DFT results

r²SCAN gives strontium yttrium bismuth oxide (Sr2YBiO6) (Pn-3, No. 201) a field gradient Vzz (O) of 7.85 ×10²¹ V/m², a field gradient's asymmetry (O) of 0.27, a quadrupole coupling size (O) of 4.86 MHz and a highest NQR line (O) of 1.44 MHz.
r²SCAN predicts that rhodium gallium boride (Rh6Ga2B) (Fm-3m, No. 225) has a field gradient Vzz (Rh) of -5.06 ×10²¹ V/m², a field gradient's asymmetry (Rh) of 0.00, a field gradient Vzz (Ga) of 0.00 ×10²¹ V/m² and a field gradient Vzz (B) of 0.00 ×10²¹ V/m².
r²SCAN gives NiAs-type BeSe a field gradient Vzz (Be) of 0.03 ×10²¹ V/m², a field gradient's asymmetry (Be) of 0.00, a quadrupole coupling size (Be) of 0.038 MHz, a highest NQR line (Be) of 0.019 MHz, a field gradient Vzz (Se) of -3.99 ×10²¹ V/m² and a field gradient's asymmetry (Se) of 0.00.
r2SCAN+U gives tantalum tungsten oxide (TaWO5) (C2/c, No. 15) a field gradient Vzz (Ta) of 37.4 ×10²¹ V/m², a field gradient's asymmetry (Ta) of 0.60, a quadrupole coupling size (Ta) of 2870 MHz, a highest NQR line (Ta) of 592 MHz, a field gradient Vzz (W) of 28.1 ×10²¹ V/m² and a field gradient's asymmetry (W) of 0.37.